DFT results

rev-vdW-DF2 predicts that HCOOH on p(2×2)-O/Ir(111), 0.25 ML O in fcc hollows (molecularly adsorbed at 0.98 per nm²) has a shortest bond from adsorbate O to surface Ir of 2.16 Å.